DFT results

[r2SCAN+D3(BJ)] Mo2SSeTe2 (C2/m): volume = 22 Å3/atom
[DFT-HSE06] zinc cadmium mercury sulfide (ZnCdHgS3) (Cc): volume = 24 Å3/atom
[r2SCANh] Cd4O2SeS (I-4): volume = 21 Å3/atom
[DFT-r2SCAN] silver cadmium gallium oxide (AgCd2GaO4) (I-42m): volume = 15 Å3/atom
[MACE-MPA-0 (machine-learned potential)] chromium manganese zinc fluoride (Cr2MnZnF8) (C2/m) (remark: not the ground state): volume = 13 Å3/atom
[r2SCAN+rVV10] YNi4ZnSn2 intermetallic (R-3m): volume = 16 Å3/atom
[DFT-r2SCAN] zirconium gallium silicide (Zr4GaSi) (P4/mcc): volume = 20 Å3/atom
[DFT-r2SCAN] Y6AsSb5 (C2/m): volume = 29 Å3/atom